| Crystal | Space group | Case | Method | Remark | Result |
|---|---|---|---|---|---|
| Hf<sub>2</sub>CoIr<sub>2</sub>NiAl<sub>2</sub> | No. 115 | - | GGA-PBEsol | - | transverse speed of sound in a polycrystal 2.272 km/s; elastic Debye temperature 311.1 K |
| SmPtGe | No. 63 | - | GGA-PBEsol | - | volume 21 Å³ per atom |
| Sc<sub>5</sub>Co<sub>4</sub>Ge | No. 123 | - | LDA | doubtful | energy of formation -0.5 eV per atom |
| B<sub>6</sub>As<sub>5</sub>Sb | No. 6 | ε<sub>biax</sub> = -1% in the (100) plane | PBEsol+D3(BJ) | - | theoretical smallest direct gap 0.978 eV |